Co2BiAsS2 (No. 4) by r2SCAN -> mh* (harmonic average over directions) 0.512 m_0
Rb6H4ClF (No. 12), at the lattice parameters of K6H4ClF by PBEsol -> effective mass of electrons 0.54 m_0
CAl4F6O (No. 160) by rVV10 -> mh* (harmonic average over directions) 1.014 m_0
In2Pt (No. 140), at the lattice parameters of In2Cu by r2SCAN -> average DOS within approximately ±0.4 eV of the Fermi level 0.348 states/eV per atom